Simulation summary

HSE06 predicts that ordered Ga$_{1.5}$Al$_{0.5}$O$_3$ in No. 148 has a mass density of 5.748 g cm⁻³, a ⟨d$_{NN}$⟩ of 1.894 angstrom, a unit-cell parameter a of 8.239 angstrom, a c-axis length of 9.795 angstrom and an average bond length from Ga to its 6 closest atoms of 2.009 angstrom.
In experiments on CdGa2Se4 (defect chalcopyrite, I-4), the density is 5.32 g/cm³. r²SCAN predicts that cadmium selenogallate in No. 111 has a mass density of 5.169 g cm⁻³, a ⟨d$_{NN}$⟩ of 2.464 angstrom, a unit-cell parameter a of 5.508 angstrom, a c-axis length of 6.011 angstrom and a ⟨d⟩ from the Se site to its 3 NNs of 2.502 angstrom.
r²SCAN predicts that AlInPBi in No. 25 has a mass density of 5.562 g cm⁻³, a ⟨d$_{NN}$⟩ of 2.557 angstrom, a unit-cell parameter a of 4.252 angstrom, a length of lattice vector b of 4.349 angstrom, a c-axis length of 6.163 angstrom and a ⟨d⟩ from the P site to its 4 NNs of 2.534 angstrom.
HSE06 gives indium scandium aluminum nitride (InScAlN$_3$) in No. 12 a mass density of 5.918 g cm⁻³, a ⟨d$_{NN}$⟩ of 2.130 angstrom, a unit-cell parameter a of 10.30 angstrom, a length of lattice vector b of 3.116 angstrom, a c-axis length of 8.873 angstrom and a lattice parameter β (conventional cell) of 115.6 deg.
r²SCAN gives Rb2Na2SeTe in P4mm a mass density of 3.421 g cm⁻³, a ⟨d$_{NN}$⟩ of 3.204 angstrom, a unit-cell parameter a of 5.026 angstrom, a c-axis length of 8.138 angstrom and a mean first-shell distance at the Rb site of 3.847 angstrom.
HSE06+D3 gives ordered SiSe$_{1.75}$S$_{0.25}$ in No. 156 a mass density of 4.551 g cm⁻³, a ⟨d$_{NN}$⟩ of 2.397 angstrom, a unit-cell parameter a of 6.866 angstrom, a c-axis length of 6.232 angstrom, an average bond length from S to its 3 closest atoms of 2.328 angstrom and an average bond length from Se to its 3 closest atoms of 2.439 angstrom.
GGA-PBEsol predicts that Al$_3$Rh$_3$Ni$_2$PdZn$_3$ in No. 44 has a mass density of 8.771 g cm⁻³, a ⟨d$_{NN}$⟩ of 2.523 angstrom, a unit-cell parameter a of 4.177 angstrom, a length of lattice vector b of 12.53 angstrom, a c-axis length of 5.857 angstrom and an average bond length from Pd to its 8 closest atoms of 2.593 angstrom.
r2SCAN+D3(BJ) gives Sb$_2$PS$_2$ in No. 12 a mass density of 4.794 g cm⁻³, a ⟨d$_{NN}$⟩ of 2.412 angstrom, a unit-cell parameter a of 10.67 angstrom, a length of lattice vector b of 3.884 angstrom, a c-axis length of 12.39 angstrom and a lattice parameter β (conventional cell) of 114.0 deg.
r²SCAN gives hafnium vanadium boride (HfVB$_4$) in No. 47 ((1,1) superlattice) a mass density of 8.479 g cm⁻³, a ⟨d$_{NN}$⟩ of 1.956 angstrom, a unit-cell parameter a of 3.066 angstrom, a length of lattice vector b of 3.293 angstrom, a c-axis length of 5.289 angstrom and an average bond length from V to its 12 closest atoms of 2.397 angstrom.
r²SCAN predicts that strontium monoaluminate in No. 11 has a mass density of 4.395 g cm⁻³, a ⟨d$_{NN}$⟩ of 1.971 angstrom, a unit-cell parameter a of 5.623 angstrom, a length of lattice vector b of 3.833 angstrom, a c-axis length of 7.346 angstrom and a lattice parameter β (conventional cell) of 101.1 deg.
r²SCAN predicts that YRhAu$_2$ intermetallic in No. 139 has a mass density of 13.39 g cm⁻³, a ⟨d$_{NN}$⟩ of 2.834 angstrom, a unit-cell parameter a of 4.008 angstrom, a c-axis length of 9.043 angstrom and a ⟨d⟩ from the Rh site to its 12 NNs of 2.959 angstrom.
r²SCAN gives Nb$_4$N$_2$SnS in No. 187 a mass density of 7.738 g cm⁻³, a ⟨d$_{NN}$⟩ of 2.335 angstrom, a unit-cell parameter a of 3.344 angstrom, a c-axis length of 12.20 angstrom and a ⟨d⟩ from the N site to its 6 NNs of 2.183 angstrom.